Relaxed structures from a DFT study of interstitial Li at the Ga core of the perfect 60° dislocation in GaP (F-43m)

They can include metastable forms and reference structures, such as a clean host or a free molecule. Learned potentials proposed many of the starting structures, and made any amorphous part.

The defect in the dipole's cell (Ga288LiP288, charge +1), relaxed in r2SCAN:
577
Lattice="18.2202 -18.9769 -0.8794 21.7806 18.9769 0.4988 0 0 15.4207" pbc="T T T"
P 23.845 -0.411 -0.226
P 22.112 -3.564 0.001
Ga 17.614 -2.767 -0.015
Ga 24.321 -2.752 -0.001
P 20.063 -6.722 0.145
Ga 22.277 -5.933 0.124
P 15.467 -3.606 0.068
P 19.859 -16.208 0.19
Ga 15.511 -15.412 0.244
Ga 22.148 -15.413 0.19
P 22.301 -13.039 0.218
Ga 24.573 -12.282 0.235
Ga 17.869 -12.247 0.244
P 17.906 -9.887 0.245
P 24.62 -9.882 0.214
Ga 20.121 -9.088 0.203
P 26.875 -6.651 0.188
Ga 15.634 -5.952 0.202
Ga 29.123 -5.759 0.247
P 29.165 -3.293 0.172
P 15.653 -13.055 0.302
Ga 26.872 -9.08 0.251
P 10.661 -0.658 0.266
Ga 13.527 -9.116 0.359
P 13.469 -6.79 0.361
Ga 11.184 -2.927 0.386
P 11.329 -9.892 0.481
Ga 31.625 -2.618 0.458
Ga 9.107 -6.13 0.588
P 38.902 -0.417 0.632
P 6.884 -6.783 0.693
P 9.095 -3.843 0.707
P 32.254 -0.303 0.702
Ga 34.571 0.435 0.661
Ga 4.986 -2.749 0.843
P 35.067 2.765 0.802
Ga 33.122 6.774 0.921
P 5.523 -0.431 1.036
Ga 7.871 0.296 1.044
Ga 1.184 0.425 1.008
Ga 30.906 3.821 0.961
P 30.896 6.113 1.02
P 8.491 2.629 1.107
P 28.749 3.008 1.116
Ga 28.668 9.882 1.123
Ga 10.91 3.311 1.231
P 10.88 5.77 1.211
Ga 26.498 6.809 1.196
P 13.133 9.08 1.231
P 26.462 9.132 1.216
P 24.336 5.953 1.307
Ga 13.124 6.651 1.281
P 19.875 9.079 1.33
Ga 15.388 9.873 1.303
Ga 22.091 9.886 1.306
P 22.148 12.247 1.335
P 15.452 12.27 1.308
Ga 24.365 13.066 1.296
P 15.621 2.727 1.41
Ga 17.834 3.542 1.438
Ga 24.458 3.605 1.363
P 17.694 5.914 1.359
Ga 19.911 6.712 1.356
Ga 17.727 13.035 1.351
P 17.93 15.404 1.405
P 24.537 15.421 1.375
Ga 20.217 16.218 1.416
P 13.863 -0.513 1.494
P 22.312 2.755 1.452
Ga 16.01 0.368 1.593
P 20.522 -0.421 1.677
P 27.156 -0.325 1.7
Ga 22.686 0.41 1.66
P 18.753 -3.572 1.934
Ga 20.936 -2.767 1.898
P 25.554 -3.515 1.974
Ga 14.345 -2.811 1.977
Ga 27.787 -2.643 1.985
Ga 29.072 0.877 1.962
Ga 18.795 -15.403 2.125
Ga 21.196 -12.246 2.145
P 21.242 -9.874 2.133
Ga 23.48 -9.093 2.13
P 16.744 -6.741 2.13
P 23.439 -6.71 2.068
Ga 18.932 -5.932 2.064
Ga 25.67 -5.901 2.084
P 16.547 -16.226 2.159
P 18.955 -13.04 2.165
Ga 14.602 -12.235 2.243
P 27.995 -9.922 2.197
Ga 16.81 -9.092 2.178
P 30.269 -6.624 2.198
P 14.615 -9.897 2.272
Ga 12.372 -6.029 2.305
Ga 32.558 -5.888 2.348
P 12.255 -3.711 2.292
Ga 10.228 -9.155 2.431
P 32.739 -3.498 2.376
P 10.202 -6.852 2.489
Ga 35.09 -2.742 2.453
Ga 5.845 -5.967 2.644
P 35.587 -0.41 2.575
Ga 37.878 0.41 2.568
P 5.932 -3.631 2.745
Ga 8.144 -2.971 2.674
Ga 31.367 0.709 2.663
Ga 34.106 3.653 2.747
P 34.177 5.978 2.829
P 2.211 -0.398 2.931
P 31.901 2.976 2.859
P 8.763 -0.705 2.997
Ga 4.505 0.411 2.961
P 5.015 2.75 2.995
Ga 7.366 3.47 3.029
P 7.466 5.87 3.05
Ga 29.804 6.842 2.971
P 29.774 9.148 3.029
Ga 27.649 3.767 3.063
P 27.609 6.076 3.107
Ga 9.75 6.617 3.118
Ga 12.004 9.911 3.135
P 12.171 2.608 3.196
P 14.303 5.884 3.231
Ga 23.228 6.74 3.239
P 16.52 9.077 3.237
P 23.185 9.093 3.226
Ga 25.38 9.913 3.159
P 25.414 12.252 3.208
Ga 12.619 0.236 3.312
P 25.569 2.811 3.297
Ga 14.406 3.49 3.298
P 21.037 5.923 3.288
Ga 16.541 6.692 3.273
Ga 18.761 9.866 3.258
P 18.828 12.238 3.274
Ga 21.071 13.043 3.272
P 21.267 15.406 3.335
Ga 23.516 16.241 3.317
P 18.999 2.75 3.39
Ga 21.184 3.563 3.365
P 17.191 -0.426 3.567
P 23.843 -0.41 3.629
Ga 19.362 0.396 3.566
Ga 25.967 0.49 3.579
Ga 17.614 -2.767 3.841
P 15.467 -3.606 3.923
P 22.111 -3.565 3.856
Ga 24.317 -2.751 3.857
P 19.859 -16.208 4.046
Ga 22.148 -15.413 4.045
P 20.064 -6.722 4
P 26.855 -6.662 4.042
Ga 22.278 -5.933 3.98
P 29.156 -3.286 4.011
Ga 15.516 -15.408 4.099
P 22.3 -13.04 4.073
Ga 24.572 -12.285 4.09
Ga 17.871 -12.246 4.099
P 17.907 -9.886 4.101
P 24.617 -9.886 4.069
Ga 20.121 -9.088 4.059
Ga 26.868 -9.091 4.104
Ga 15.634 -5.952 4.058
Ga 29.092 -5.8 4.063
P 10.661 -0.658 4.12
P 15.655 -13.052 4.157
Ga 13.527 -9.116 4.214
P 13.469 -6.79 4.216
Ga 11.184 -2.927 4.241
P 11.33 -9.892 4.336
Ga 31.72 -2.563 4.271
Ga 9.107 -6.13 4.443
P 6.884 -6.783 4.548
P 38.901 -0.416 4.489
Ga 34.592 0.446 4.512
P 9.095 -3.843 4.562
P 32.274 -0.27 4.554
Ga 4.985 -2.749 4.698
P 35.07 2.773 4.657
Ga 30.906 3.821 4.818
Ga 33.122 6.774 4.777
P 5.521 -0.431 4.891
Ga 7.87 0.295 4.9
Ga 1.185 0.425 4.864
P 30.897 6.114 4.876
P 8.49 2.628 4.962
P 28.748 3.012 4.971
Ga 28.668 9.882 4.978
Ga 10.91 3.309 5.086
P 10.88 5.769 5.067
Ga 13.124 6.644 5.137
Ga 26.498 6.809 5.052
P 13.136 9.079 5.082
P 26.462 9.132 5.071
Ga 24.459 3.605 5.22
P 17.694 5.914 5.214
P 24.337 5.952 5.162
Ga 19.911 6.712 5.211
P 19.875 9.079 5.185
Ga 15.394 9.864 5.158
Ga 22.092 9.885 5.162
P 22.148 12.247 5.191
P 15.46 12.262 5.154
Ga 17.736 13.032 5.206
Ga 24.366 13.066 5.152
P 24.536 15.421 5.23
P 13.863 -0.513 5.349
P 15.621 2.726 5.265
P 22.312 2.755 5.307
Ga 17.834 3.542 5.294
P 17.93 15.403 5.258
Ga 20.222 16.219 5.273
Ga 16.01 0.368 5.448
P 20.522 -0.421 5.533
Ga 22.687 0.41 5.518
P 27.155 -0.319 5.556
P 18.754 -3.572 5.79
P 25.551 -3.514 5.83
Ga 14.345 -2.811 5.832
Ga 20.937 -2.767 5.755
Ga 29.075 0.879 5.804
P 23.441 -6.71 5.925
Ga 18.932 -5.932 5.92
Ga 25.671 -5.898 5.95
Ga 27.775 -2.627 5.871
P 16.548 -16.224 6.015
Ga 18.796 -15.402 5.981
P 18.956 -13.039 6.02
Ga 21.196 -12.246 6.001
P 21.242 -9.874 5.989
Ga 16.81 -9.092 6.033
Ga 23.48 -9.094 5.987
P 16.744 -6.741 5.986
Li 30.334 -4.158 6.03
Ga 14.601 -12.236 6.099
P 14.614 -9.898 6.127
P 27.987 -9.925 6.056
P 30.257 -6.636 6.072
P 12.255 -3.711 6.147
Ga 12.372 -6.029 6.16
Ga 32.6 -5.923 6.21
Ga 10.228 -9.155 6.286
P 10.202 -6.852 6.344
P 32.74 -3.493 6.259
Ga 35.134 -2.731 6.321
P 35.587 -0.399 6.436
Ga 37.883 0.413 6.427
Ga 5.845 -5.967 6.499
Ga 8.144 -2.971 6.529
Ga 31.361 0.704 6.528
P 5.932 -3.631 6.6
Ga 34.105 3.651 6.606
P 31.901 2.972 6.715
P 34.177 5.976 6.684
P 2.211 -0.398 6.787
Ga 4.504 0.411 6.817
Ga 29.804 6.842 6.827
P 8.762 -0.705 6.852
P 5.014 2.75 6.851
Ga 7.366 3.469 6.885
Ga 27.649 3.767 6.922
P 7.464 5.869 6.905
P 29.774 9.147 6.884
P 27.609 6.075 6.963
Ga 9.749 6.611 6.976
Ga 12.006 9.863 6.999
Ga 25.38 9.913 7.014
P 12.171 2.608 7.051
P 14.303 5.883 7.088
P 21.037 5.923 7.143
Ga 16.542 6.69 7.129
Ga 23.228 6.74 7.094
P 16.521 9.076 7.095
P 23.185 9.093 7.082
Ga 18.763 9.865 7.114
P 18.828 12.238 7.132
P 25.414 12.252 7.063
Ga 21.072 13.043 7.128
Ga 12.619 0.236 7.167
P 18.999 2.75 7.245
P 25.57 2.81 7.154
Ga 14.406 3.489 7.154
Ga 21.184 3.562 7.221
P 21.266 15.406 7.193
Ga 23.516 16.241 7.173
P 17.191 -0.427 7.422
Ga 19.362 0.395 7.422
Ga 25.971 0.488 7.443
P 23.845 -0.411 7.486
P 22.113 -3.565 7.713
Ga 17.614 -2.767 7.696
Ga 24.32 -2.751 7.718
Ga 22.278 -5.933 7.838
P 15.467 -3.606 7.778
P 19.859 -16.208 7.902
Ga 22.148 -15.413 7.901
P 22.3 -13.04 7.929
Ga 24.572 -12.285 7.947
P 24.617 -9.886 7.925
Ga 20.121 -9.088 7.914
P 20.064 -6.722 7.856
P 26.858 -6.661 7.905
Ga 15.634 -5.953 7.913
P 29.134 -3.278 7.928
Ga 15.513 -15.41 7.956
P 15.654 -13.054 8.013
Ga 17.87 -12.247 7.955
P 17.906 -9.886 7.956
Ga 26.868 -9.09 7.97
Ga 29.097 -5.804 8.014
P 10.661 -0.658 7.975
Ga 13.526 -9.117 8.069
P 13.469 -6.79 8.071
Ga 11.184 -2.927 8.096
P 11.329 -9.893 8.192
Ga 31.667 -2.596 8.216
Ga 9.107 -6.13 8.298
P 38.901 -0.416 8.347
P 6.884 -6.783 8.403
P 9.096 -3.843 8.417
P 32.258 -0.286 8.415
Ga 34.578 0.441 8.38
P 35.068 2.769 8.514
Ga 4.985 -2.749 8.553
Ga 33.122 6.773 8.633
P 5.521 -0.431 8.746
Ga 1.184 0.425 8.721
Ga 30.906 3.818 8.675
P 30.896 6.111 8.731
Ga 7.87 0.295 8.755
P 8.49 2.628 8.818
P 28.749 3.005 8.827
Ga 28.668 9.882 8.833
Ga 10.91 3.308 8.942
P 10.88 5.768 8.924
Ga 26.498 6.809 8.907
P 26.462 9.132 8.926
P 24.337 5.953 9.018
Ga 13.124 6.643 8.995
P 13.135 9.077 8.952
P 19.875 9.079 9.042
Ga 15.393 9.864 9.016
Ga 22.092 9.886 9.017
P 22.148 12.247 9.047
P 15.46 12.262 9.034
Ga 24.366 13.066 9.007
P 15.621 2.726 9.121
Ga 17.834 3.542 9.149
Ga 24.458 3.605 9.076
P 17.694 5.914 9.07
Ga 19.911 6.712 9.066
Ga 17.736 13.033 9.064
P 17.929 15.402 9.132
P 24.536 15.421 9.086
Ga 20.221 16.219 9.132
P 13.862 -0.513 9.205
P 22.312 2.754 9.163
Ga 16.01 0.368 9.303
P 20.523 -0.421 9.389
P 27.159 -0.329 9.418
Ga 22.687 0.409 9.374
P 18.754 -3.572 9.645
Ga 20.937 -2.768 9.612
P 25.556 -3.515 9.69
Ga 14.345 -2.811 9.687
Ga 29.073 0.876 9.679
Ga 18.794 -15.403 9.837
P 21.241 -9.874 9.844
Ga 23.48 -9.093 9.844
P 16.744 -6.741 9.841
P 23.44 -6.71 9.781
Ga 18.932 -5.932 9.775
Ga 25.671 -5.901 9.815
Ga 27.786 -2.637 9.794
P 16.546 -16.227 9.871
P 18.955 -13.04 9.876
Ga 21.195 -12.246 9.857
P 27.994 -9.923 9.913
Ga 16.809 -9.092 9.888
P 30.267 -6.626 9.94
Ga 14.601 -12.236 9.954
P 14.614 -9.898 9.983
Ga 12.371 -6.029 10.015
P 12.255 -3.711 10.002
Ga 10.228 -9.155 10.141
Ga 32.557 -5.887 10.069
P 32.727 -3.499 10.128
P 10.202 -6.852 10.199
Ga 35.079 -2.743 10.184
P 35.581 -0.411 10.294
Ga 37.873 0.409 10.283
Ga 5.845 -5.967 10.354
Ga 8.144 -2.971 10.384
Ga 31.362 0.704 10.393
P 5.933 -3.631 10.455
Ga 34.105 3.651 10.462
P 34.177 5.976 10.54
P 2.211 -0.398 10.643
P 31.901 2.972 10.572
P 8.763 -0.705 10.707
Ga 4.504 0.411 10.672
P 5.014 2.75 10.706
Ga 7.366 3.47 10.74
Ga 29.804 6.841 10.682
P 29.774 9.147 10.739
Ga 27.649 3.766 10.775
P 7.465 5.869 10.761
P 27.609 6.075 10.817
Ga 9.749 6.616 10.832
P 12.171 2.608 10.906
P 14.303 5.883 10.944
Ga 23.228 6.74 10.949
P 23.185 9.093 10.937
Ga 12.003 9.909 10.86
Ga 25.38 9.913 10.869
P 25.414 12.252 10.919
Ga 12.619 0.236 11.023
P 25.57 2.809 11.009
Ga 14.406 3.49 11.009
P 21.037 5.923 10.998
Ga 16.541 6.692 10.985
P 16.52 9.077 10.953
Ga 18.761 9.866 10.969
P 18.828 12.238 10.99
Ga 21.071 13.043 10.984
P 21.266 15.406 11.05
Ga 23.516 16.24 11.029
P 18.999 2.75 11.1
Ga 21.184 3.563 11.076
P 17.191 -0.427 11.277
P 23.846 -0.411 11.342
Ga 19.362 0.396 11.277
Ga 25.972 0.488 11.299
P 15.467 -3.606 11.633
P 22.113 -3.565 11.568
Ga 17.614 -2.767 11.551
Ga 24.322 -2.753 11.576
P 20.063 -6.722 11.711
Ga 22.277 -5.933 11.693
P 29.161 -3.293 11.748
P 19.858 -16.208 11.757
Ga 15.511 -15.412 11.811
Ga 22.148 -15.413 11.756
P 22.3 -13.039 11.784
Ga 24.572 -12.282 11.802
Ga 17.869 -12.247 11.81
P 17.906 -9.887 11.811
P 24.62 -9.883 11.78
Ga 20.121 -9.089 11.77
Ga 26.871 -9.08 11.822
P 26.874 -6.652 11.759
Ga 15.634 -5.952 11.768
Ga 29.121 -5.76 11.829
P 10.661 -0.658 11.831
P 15.653 -13.055 11.868
Ga 13.526 -9.117 11.924
P 13.469 -6.79 11.926
P 11.329 -9.893 12.047
Ga 11.184 -2.927 11.951
Ga 31.625 -2.621 12.04
Ga 9.107 -6.13 12.153
P 38.899 -0.418 12.201
Ga 34.569 0.434 12.232
P 6.884 -6.783 12.258
P 9.095 -3.843 12.272
P 32.253 -0.305 12.271
Ga 4.986 -2.749 12.408
P 35.066 2.764 12.369
Ga 30.906 3.819 12.53
Ga 33.122 6.774 12.488
P 5.523 -0.431 12.601
Ga 7.871 0.296 12.61
Ga 1.182 0.424 12.576
P 30.896 6.112 12.586
P 8.491 2.629 12.673
P 28.749 3.007 12.681
Ga 28.668 9.882 12.688
Ga 10.91 3.311 12.797
P 10.88 5.77 12.779
Ga 13.124 6.65 12.85
Ga 26.498 6.809 12.762
P 13.133 9.079 12.802
P 26.462 9.132 12.781
Ga 24.458 3.606 12.93
P 17.694 5.914 12.925
P 24.336 5.953 12.873
Ga 19.911 6.712 12.922
P 19.875 9.079 12.897
Ga 15.388 9.873 12.871
Ga 22.091 9.886 12.872
P 22.148 12.246 12.902
P 15.452 12.269 12.878
Ga 17.726 13.036 12.919
Ga 24.366 13.066 12.862
P 24.538 15.421 12.941
P 15.621 2.726 12.976
P 22.312 2.755 13.017
Ga 17.834 3.542 13.004
P 17.925 15.404 12.981
Ga 20.214 16.218 12.987
P 13.862 -0.513 13.06
P 20.522 -0.421 13.243
Ga 16.009 0.368 13.158
Ga 22.687 0.409 13.227
P 27.16 -0.333 13.269
P 18.753 -3.572 13.5
P 25.567 -3.511 13.542
Ga 14.345 -2.811 13.542
Ga 20.936 -2.768 13.465
Ga 29.072 0.876 13.529
P 23.443 -6.708 13.635
Ga 18.931 -5.932 13.63
Ga 27.815 -2.648 13.598
P 16.546 -16.228 13.725
Ga 18.794 -15.403 13.692
P 18.955 -13.04 13.731
Ga 21.195 -12.246 13.712
P 21.242 -9.874 13.699
Ga 16.809 -9.092 13.743
Ga 23.48 -9.091 13.697
P 16.743 -6.741 13.696
Ga 25.675 -5.896 13.66
Ga 14.601 -12.236 13.809
P 14.614 -9.898 13.838
P 27.996 -9.92 13.765
P 30.265 -6.616 13.778
Ga 12.371 -6.029 13.87
Ga 32.554 -5.883 13.918
P 12.255 -3.711 13.857
Ga 10.228 -9.155 13.996
P 32.716 -3.495 13.967
Ga 35.069 -2.746 14.03
P 10.202 -6.852 14.054
P 35.579 -0.413 14.146
Ga 37.871 0.409 14.136
Ga 5.846 -5.967 14.21
Ga 8.144 -2.971 14.24
Ga 31.363 0.701 14.239
P 5.933 -3.631 14.311
Ga 34.104 3.65 14.315
P 31.901 2.97 14.426
P 34.177 5.976 14.395
P 2.212 -0.398 14.497
Ga 4.505 0.411 14.527
Ga 29.804 6.842 14.536
P 8.763 -0.705 14.562
P 5.015 2.75 14.561
Ga 7.366 3.471 14.595
Ga 27.649 3.766 14.629
P 7.466 5.871 14.616
P 29.774 9.148 14.594
P 27.609 6.075 14.673
Ga 9.75 6.62 14.685
Ga 12.004 9.919 14.707
Ga 25.38 9.913 14.724
P 12.171 2.608 14.761
P 14.303 5.884 14.798
Ga 16.54 6.694 14.84
Ga 23.227 6.74 14.804
P 16.519 9.079 14.805
P 23.185 9.093 14.792
Ga 18.76 9.867 14.824
P 18.826 12.238 14.842
P 25.414 12.252 14.774
Ga 21.069 13.043 14.838
Ga 12.618 0.237 14.878
P 25.57 2.81 14.863
Ga 14.406 3.491 14.864
Ga 21.184 3.563 14.93
P 21.037 5.924 14.853
P 21.268 15.405 14.901
Ga 23.516 16.24 14.883
P 18.999 2.75 14.955
P 17.191 -0.426 15.132
Ga 19.362 0.396 15.132
Ga 25.971 0.489 15.144
